DFT results

* O dangling bond (backed by one Al) with added H near the interface of amorphous Al2O3 on monolayer MoS2, 0.3 Å deep in a-Al2O3, measured from interface 2: r²SCAN+rVV10 (remark: one site in one model; includes a wider rearrangement of the stack; a lower structure may be missing; not checked against measurements) binding energy (positive if bound) relative to interstitial H 6.5 Å into the amorphous Al2O3 (Fermi level at mid-gap of monolayer MoS2) 1.35 eV